DFT (PBEsol) predicts that an antimony atom occupying a cadmium lattice site (site 2 of 2) in trigonal Cd2HgZn3Se6 (P3m1) (Sb doping level: 25%) (remark: doubtful) has a M_tot per cell of 0.280 Bohr magnetons and a maximum atom-resolved spin moment of 0.069 Bohr magnetons.

MACE-MPA-0 (machine-learned potential) gives triclinic TiAlBr2Cl4 (P-1) (remark: doubtful: the cells may differ in a second way, such as a distortion that only some of them made, so their differences needn't come from the stated change) a ΔH_mix relative to TiAlBr6 (R-3) and TiAlCl6 (R-3) of 11.55 meV per atom.

DFT (r2SCAN) predicts that rhombohedral In8GaSn6 (R-3) (remark: doubtful: it relaxed to a cell whose proportions differ from the given one's by over 8%; without LO-TO splitting) has a top zone-centre optical mode of 148 cm-1.

DFT (r2SCAN) predicts that a germanium atom occupying an aluminum lattice site in monoclinic AlSBr (C2/m) (1 out of 12) has a M_tot per cell of 1 Bohr magnetons and a maximum atom-resolved spin moment of 0.209 Bohr magnetons.

hybrid DFT (HSE06) predicts that the (110) face of tetragonal TiNb2CN2 (I4/mmm) (d_slab = 8.7 Å) (remark: doubtful: it includes the strain energy of another functional's geometry) has a γ_surf of 1.56 J/m2.

r2SCAN+D3(BJ) predicts that the (11-20) face of rhombohedral Sr2AgO2Br (R-3m) (d_slab = 6.0 Å) has an electron affinity (EA) of 1.54 eV.

HISS predicts that tetragonal UNCl (P4/nmm) (remark: doubtful) has a computed electronic band gap of 2.11 eV.

r2SCAN+rVV10 gives monoclinic Hf2WTiTe8 (C2/m) a theoretical density of 7.868 g cm⁻³, a mean nearest-neighbour distance of 2.788 Å, an a of 13.54 Å, a cell length b of 7.623 Å, a c-axis lattice parameter of 6.581 Å and an angle between the a and c axes of the conventional cell of 90.23 deg.

HISS predicts that trigonal TbAl2Ge2 (P-3m1) (remark: doubtful: the run may have ended in a false, metastable or unconverged electronic or spin state) has a mean density of states in a window of roughly ±0.2 eV centred on E_F of 0.792 states/eV per atom and a spin polarization P close to the Fermi level of -80.91 %.

hybrid DFT (HSE06) gives a neutral Bi interstitial in MgInBi (F-43m) (24-atom cell, from the pure elements) (remark: doubtful: it includes the strain energy of another functional's geometry) an E_form of 1.49 eV.

MEAM (force field) gives the (001) face of orthorhombic V2Ni3 (Cmcm) (d_slab = 6.1 Å) a γ_surf of 2.04 J/m2.

r2SCAN+D3(BJ) predicts that a neutral Se vacancy (3-fold site) in Sb3Se4 (R-3m) (49-atom cell) has a mean density of states in a window of roughly ±0.4 eV centred on E_F of 0.339 states/eV per atom.

r2SCAN+D3(BJ) predicts that a neutral missing fluorine atom in orthorhombic Au4FBr3 (Cmm2) (cell size N_atoms = 32) has a mean radial displacement of the defect's first coordination shell (positive outward) of -0.222 Å and a largest displacement of a host atom of 0.225 Å.

DFT (PBEsol) gives triclinic Zn2Hg2SeTe2S (P1) a mean interatomic distance between mercury and its 4 nearest neighbouring atoms of 2.716 Å.

OFR2 predicts that a silicon atom occupying a platinum lattice site (site 3 of 3) in tetragonal Pt3Al (P4/mbm) (1 out of 24) has a mean density of states in a window of roughly ±0.4 eV centred on E_F of 0.412 states/eV per atom.

DFT (r2SCAN) gives monoclinic HgAl2Se2Te2 (C2) a volume of 29.6 Å^3/atom.